First-principles data

Crystal  Space group  Case  Method  Remark  Result
MnTe  Cmc21  -  PBEsol  -  longest Te bond length in the first coordination shell 2.664 angstrom
PbGe2Te3  Cm, No. 8  +1% (001) biaxial strain  r2SCAN  -  longest Te bond length in the first coordination shell 3.660 angstrom; strain perpendicular to the (001) plane -0.760 %
SnCu2Te3  Imm2, No. 44  at p = 6 GPa  r2SCAN  -  longest Te bond length in the first coordination shell 2.791 angstrom; volume strain εV -8.894 %
CdCu2GeSeTe3  Cm, No. 8  +1.5% (001) biaxial strain  r2SCAN  -  longest Te bond length in the first coordination shell 2.871 angstrom; strain perpendicular to the (001) plane -1.898 %
CdBeSeTe  Pmm2, No. 25  +1% [001] uniaxial strain  r2SCAN  -  longest Te bond length in the first coordination shell 2.468 angstrom; mean strain normal to the load axis -0.374 %
SnCd2Cs2Te4  C2/m, No. 12  -1% [100] uniaxial strain  r2SCAN  -  longest Te bond length in the first coordination shell 3.306 angstrom; mean strain normal to the load axis 0.213 %
ZnBeSeTe  Pmm2, No. 25  +1.2% [001] uniaxial strain  r2SCAN  -  longest Te bond length in the first coordination shell 2.600 angstrom; mean strain normal to the load axis -0.389 %
HfTiSe2Te2  Pm  +1.5% biaxial strain in the (100) plane  r2SCAN+D3(BJ)  -  longest Te bond length in the first coordination shell 2.889 angstrom; strain perpendicular to the (100) plane -0.829 %
CaZr2TeO8  Cmmm  -3% biaxial strain in the (001) plane  HSE06  -  longest Te bond length in the first coordination shell 1.921 angstrom; strain perpendicular to the (001) plane 2.155 %
CdLi2SiSe2STe  Cm, No. 8  +2.4% (001) biaxial strain  r2SCAN  -  longest Te bond length in the first coordination shell 2.861 angstrom; strain perpendicular to the (001) plane -3.031 %
Si2Te  Cmcm, No. 63  at p = 2 GPa  r2SCAN+rVV10  -  longest Te bond length in the first coordination shell 2.515 angstrom; volume strain εV -4.663 %
PdTeO3  P21/m  +0.5% biaxial strain in the (001) plane  r2SCAN+rVV10  -  longest Te bond length in the first coordination shell 1.961 angstrom; strain perpendicular to the (001) plane -0.419 %
CdMgSTe  Pmm2, No. 25  -1.5% (001) biaxial strain  r2SCAN  -  longest Te bond length in the first coordination shell 2.785 angstrom; strain perpendicular to the (001) plane 2.183 %
Cu2GeS2Te  Imm2, No. 44  +2% [010] uniaxial strain  r2SCAN  -  longest Te bond length in the first coordination shell 2.625 angstrom; mean strain normal to the load axis -0.524 %
Bi2Te2O7  C2/m  -2% uniaxial strain along [100]  r2SCAN  -  longest Te bond length in the first coordination shell 2.210 angstrom; mean strain normal to the load axis 1.178 %
InAlSe2Te  Cm  -0.8% biaxial strain in the (001) plane  r2SCAN+D3(BJ)  -  longest Te bond length in the first coordination shell 2.870 angstrom; strain perpendicular to the (001) plane 0.460 %
MgAuCsTe2  Cmme, No. 67  -1.5% (010) biaxial strain  HSE06  -  longest Te bond length in the first coordination shell 2.826 angstrom; strain perpendicular to the (010) plane 1.206 %
WSeTe  C2/m  -1% biaxial strain in the (100) plane  r2SCAN+D3(BJ)  -  longest Te bond length in the first coordination shell 2.815 angstrom; strain perpendicular to the (100) plane 0.927 %
Zn2CdTe3  Cc, No. 9  -1.5% (001) biaxial strain  r2SCAN  -  longest Te bond length in the first coordination shell 2.807 angstrom; strain perpendicular to the (001) plane 1.011 %
Ge2STe  Cm, No. 8  +1% (001) biaxial strain  PBEsol  doubtful  longest Te bond length in the first coordination shell 3.153 angstrom
Zn4SSeTe2  Cm  -3% uniaxial strain along [010]  HSE06  -  longest Te bond length in the first coordination shell 2.661 angstrom; mean strain normal to the load axis 0.813 %
CoTe5  P2/m, No. 10  at p = 1 GPa  PBEsol  -  longest Te bond length in the first coordination shell 3.184 angstrom; volume strain εV -1.921 %
CdZn3Se3Te  Cm  +3% uniaxial strain along [001]  HSE06  -  longest Te bond length in the first coordination shell 2.753 angstrom; mean strain normal to the load axis -0.866 %
AlKSeTe  I212121, No. 24  +3.6% [010] uniaxial strain  r2SCAN  -  longest Te bond length in the first coordination shell 2.639 angstrom; mean strain normal to the load axis -1.381 %
ZnHg3Te4  Pm, No. 6  -2.4% [100] uniaxial strain  r2SCAN  -  longest Te bond length in the first coordination shell 2.863 angstrom; mean strain normal to the load axis 0.637 %
NbAg3S2TeSe  Cm, No. 8  +1% (001) biaxial strain  r2SCAN  -  longest Te bond length in the first coordination shell 2.765 angstrom; strain perpendicular to the (001) plane -0.404 %
Zn4BeSeTe4  Imm2, No. 44  +1.5% (001) biaxial strain  r2SCAN  -  longest Te bond length in the first coordination shell 2.663 angstrom; strain perpendicular to the (001) plane -1.601 %
Hg3MgSSe2Te  Cm, No. 8  +2.4% (100) biaxial strain  r2SCAN  -  longest Te bond length in the first coordination shell 2.838 angstrom; strain perpendicular to the (100) plane -2.082 %
InAgTe2O8  C2/m, No. 12  -1.5% (001) biaxial strain  HSE06  -  longest Te bond length in the first coordination shell 1.820 angstrom; strain perpendicular to the (001) plane 1.248 %
Zn4S2SeTe  Pm, No. 6  +1.6% [100] uniaxial strain  r2SCAN  -  longest Te bond length in the first coordination shell 2.634 angstrom; mean strain normal to the load axis -0.363 %
Mg5S3SeTe  Imm2, No. 44  at p = 0.5 GPa  r2SCAN  -  longest Te bond length in the first coordination shell 2.728 angstrom; volume strain εV -0.940 %
PbSn2GeSe2Te2  Pm, No. 6  +1.6% (001) biaxial strain  r2SCAN+rVV10  -  longest Te bond length in the first coordination shell 3.671 angstrom; strain perpendicular to the (001) plane -0.700 %